1. hexagonal B1 P1 [P-6m2]: WC density of states within about 0.2 eV of the Fermi level 0.303 states/eV per atom, mean Fermi velocity 14.93 10⁵ m/s, energy relative to the wurtzite structure 1243 meV/atom
2. rhombohedral Nb1 S1 Se1 [R3m], -1.6% biaxial strain in the (0001) plane: PBE+D3(BJ) density of states within about 0.2 eV of the Fermi level 0.850 states/eV per atom, mean Fermi velocity 2.402 10⁵ m/s, energy relative to the unstrained cell 7.479 meV/atom, mean in-plane stress, positive in tension -3.749 GPa